Calculated properties

Formula; Space group; Method; Energy separation between the two highest valence bands [eV]
CaIn2Te4; Cccm; r²SCAN+rVV10; 0.00
P1 Rh1 Te1; #61; r2SCAN; 0.10
La2 Mo3 O12; #15; r2SCAN; 0.00
CsInSiO4; Imm2; r2SCAN; 0.05
Ga1 In1 S3 Te1 Zn1; #1; r²SCAN+rVV10; 0.18
C₁₄H₁₄N₄O₃; #2; r²SCAN+rVV10; 0.07
C₈H₁₃F₂N₃O₃S; #4; r²SCAN+rVV10; 0.00
Br4 Li2 Sr1; #12; r²SCAN+rVV10; 0.17
Cl6 Na2 Tl1 Y1; #148; r²SCAN+rVV10; 0.77
BaMgSiS4; P21/m; r2SCAN; 0.72
Ag1 Cd1 Ga1 Te3; #8; r²SCAN+rVV10; 0.32
Na2 Se6 Tb2 Zr1; #12; r²SCAN+rVV10; 0.00
orthorhombic CaCl2; Pnnm; r²SCAN+rVV10; 0.00
Cu3AsS3; C2/c; r2SCAN; 0.00
Ga2 Po1 Se4; #87; r²SCAN+rVV10; 1.00
Bi4 F2 O5; #2; r2SCAN; 0.89
KAuI4; P21/c; r²SCAN+rVV10; 0.11
Cl8 O2 Se2 Sn1; #15; r²SCAN+rVV10; 0.00
Be1 O3 Se1; #61; r2SCAN; 0.00
Ba2ZnGe2O7; P-421m; r2SCAN; 0.08
Pm1 S6 Tm3; #11; r2SCAN; 0.33
O2 Pd1 Rb4; #166; r²SCAN+rVV10; 0.00
Ag1 F6 Sb1; #163; r2SCAN; 0.00
Ce3 Li1 Na3 S8; #166; r2SCAN; 0.06